- NiAs-type MgSe: PW91 (remark: doubtful: it includes the strain energy of another functional's geometry) energy relative to the rocksalt structure 8.73 meV/atom